First-principles data

## Ti₁₂BaSe₁₆ (P1̄)
r²SCAN results
heat of formation: -1.44 eV per atom

## AuAg₃ (Pmmm)
r²SCAN results
Im ε_inter at ħω = 0.5 eV: 55
Im ε_inter at ħω = 0.75 eV: 24
Im ε_inter at ħω = 1 eV: 9.9
Im ε_inter at ħω = 1.25 eV: 4.9
Im ε_inter at ħω = 1.5 eV: 2.8
Im ε_inter at ħω = 2 eV: 1.2

## NiMoTi₂ (Fm3̄m)
r²SCAN results
Ti-3d N(E_F) per eV per Ti atom: 0.41
Mo-4d N(E_F) per eV per Mo atom: 0.23
Ni-3d N(E_F) per eV per Ni atom: 0.56

## RbCdVF6 (Imma)
r²SCAN+U results
cell volume per atom: 15.5 Å³/atom

## CrFeRu2 (P4/mmm)
r²SCAN results
magnetic moment: 0.18 μ_B/atom

## RhNi₂Ag₃O₆ (C2/m)
r²SCAN+U results
4d orbital population per Ag atom (occupied states): 9.7
Ag 4d-band center vs. E_F (occupied states): -3.75 eV
3d orbital population per Ni atom (occupied states): 8.2
Ni 3d-band center vs. E_F (occupied states): -3.18 eV
4d orbital population per Rh atom (occupied states): 6.9
Rh 4d-band center vs. E_F (occupied states): -3.25 eV

## GaCu₃Ca₄ (Pmm2)
r²SCAN results
Im ε_inter at ħω = 3 eV: 4.5
Im ε_inter at ħω = 5 eV: 3.2

## Er₂HoCeN₄ (P2/m)
HSE06 results
remark: 4f levels left out
computed band gap: 0.00 eV

## Ni₂Co₁₅Zr₂ (R3̄m)
r²SCAN results
magnitude of the Ni quadrupole coupling constant: 3.89 MHz
highest Ni NQR frequency: 1.95 MHz

## KLi3Np2S6 (C2/m)
r²SCAN shifted to the HSE06 gap results
refractive index extrapolated to infinite wavelength: 2.25
electronic dielectric constant: 5.07
optical constant n at 589 nm: 2.49
Δn (long-wavelength limit): 0.217
birefringence value (Δn) at λ = 589 nm: 0.459
direct-transition absorption onset at α = 1 × 10⁴ cm⁻¹: 2.23 eV

## AmCs₂S₃ (C2/m)
r²SCAN+rVV10 results
magnetic moment: 0.00 μ_B/atom

## Pt₂Pd₇Sr₃ (R3̄m)
r²SCAN results
Sr-4d N(E_F) per eV per Sr atom: 0.15
Pd-4d N(E_F) per eV per Pd atom: 0.95
Pt-5d N(E_F) per eV per Pt atom: 1.48

## Pb₃GeO₅ (P2₁)
r²SCAN results
formation energy relative to the convex hull: 0.0 meV/atom
cohesive energy E_c: 4.42 eV per atom
mass density: 8.28 g/cm3
formation energy with SOC: -1.384 eV per atom

## SnBa₂Sb₂ (Cmc2₁)
r²SCAN+rVV10 results
bulk modulus B: 32 GPa

## Cr₃Ti₄P₆O₂₄ (P1̄)
r²SCAN+U results
magnetic moment: 0.00 μ_B/atom

## RhLa₂Ge (Amm2)
r²SCAN results
minimum Rh–Ge interatomic distance: 2.67 angstrom
minimum La–Rh interatomic distance: 2.93 angstrom
minimum La–Ge interatomic distance: 3.10 angstrom

## La3Pt4Ge2Si2 (Immm)
r²SCAN results
heat of formation: -1.19 eV per atom

## Ca₇Sr₁₆Ba₆ (I4/mmm)
r²SCAN results
cell volume per atom: 58.5 Å³/atom

## C13H10BrNO2 (P-1)
r²SCAN+rVV10 results
average Bader charge of C: 0.18 e
average Bader charge of H: 0.17 e
average Bader charge of O: -1.25 e
average Bader charge of N: -1.34 e
average Bader charge of Br: -0.10 e

## Sn₃Ir₂Sc₃ (P6̄2m)
r²SCAN results
5p orbital population per Sn atom (occupied states): 2.8
Sn 5p-band center vs. E_F (occupied states): -3.17 eV

## AuI₇ (P1̄)
r²SCAN+rVV10 results
minimum Au–I interatomic distance: 2.64 angstrom
nearest-neighbour I–I distance: 2.78 angstrom

## AlIrRuZr (F4̄3m)
r²SCAN results
4d orbital population per Zr atom (occupied states): 2.9
occupied Zr 4d band centre relative to the VBM: -3.48 eV
4d orbital population per Ru atom (occupied states): 7.5
occupied Ru 4d band centre relative to the VBM: -2.59 eV
5d orbital population per Ir atom (occupied states): 8.0
occupied Ir 5d band centre relative to the VBM: -3.54 eV

## Mg3NiAu4 (P4/mmm)
r²SCAN results
bulk modulus B: 107 GPa

## CuTe₂ (Pnnm)
r²SCAN+rVV10 results
mean Bader basin volume V_Bader of Cu: 13.6 Å^3
mean Bader basin volume V_Bader of Te: 30.0 Å^3